{"formula": "orthorhombic Fe2Co2PtNi3", "sg": "Pmm2", "case": "neutral oxygen interstitial defect, 32-atom cell", "xc": "r²SCAN+rVV10", "density of states within about 0.4 eV of the Fermi level [states/eV per atom]": 0.605, "spin polarisation near the Fermi level [%]": -58.62, "net spin moment of the cell [μB]": 49.46, "largest spin moment on one atom [μB]": 3.220}
{"formula": "Zr2TiSi2", "sg": "P4/mbm", "xc": "rSCAN", "density of states within about 0.4 eV of the Fermi level [states/eV per atom]": 0.819}
{"formula": "hexagonal HfZr2", "sg": "P6/mmm", "case": "neutral zirconium vacancy, 36-atom cell, Zr-rich", "xc": "optB88-vdW", "remark": "doubtful: it includes the strain energy of another functional's geometry", "formation energy [eV]": 1.86}
{"formula": "orthorhombic Hf2Nb2CN2", "sg": "Imm2", "xc": "PET-MAD-S 1.6 (machine-learned potential)", "formation energy [eV per atom]": -1.24}